The (11-20) surface of In3PAsSb in #156 (8.7 Å slab) was studied in PBE (remark: doubtful: it includes the strain energy of another functional's geometry), where its γ_surf equals 0.40 J/m^2.
The (0001) surface of InC in #194 (7.5 Å slab) was studied in revPBE+D3(BJ) (remark: doubtful: it includes the strain energy of another functional's geometry), where its γ_surf equals 0.83 J/m^2.